Computed values

compound & symmetry & system & theory & remark & result \\
\hline
NbTiPb2O6 & P4/mmm, No. 123 & (001) plane strained biaxially by +2% & HISS & without LO-TO splitting & top zone-centre optical mode 650 cm^-1 \\
BaAg2S2 & I4/mmm & - & r²SCAN & - & formation energy -1.03 eV atom⁻¹ \\
HgGe2Sn2Te5 & Imm2, No. 44 & - & LDA & - & formation energy -0.13 eV atom⁻¹ \\
CaMnSn & P4/nmm & on the lattice of CaRhSn & r²SCAN & without LO-TO splitting & top zone-centre optical mode 221 cm^-1 \\